First-principles data

| crystal | space group | system | method | remark | refractive index n | birefringence δ | experiment |
|---|---|---|---|---|---|---|---|
| ZB GaAs | - | - | PBEsol | of the electrons alone, at long wavelengths | 3.78 | 0.000 | refractive index = 3.3 (298 K) |
| CdCl2-type NiI2 | - | cell and atomic positions from r²SCAN+U+rVV10 | r2SCAN+U+rVV10 with independent particles and G0W0's gap, at 589 nm | - | 2.66 | 0.126 | - |
| barium titanium oxide BaTi4O9 | Pmmn, orthorhombic | - | RPBE | of the electrons alone, at long wavelengths | 2.36 | 0.0585 | refractive index = 2.38 (orthorhombic, at 589 nm, least principal value) |
| BeTe | F-43m | - | RPBE | of the electrons alone, at long wavelengths | 2.70 | 0.000 | refractive index = 2.65 (at 589 nm) |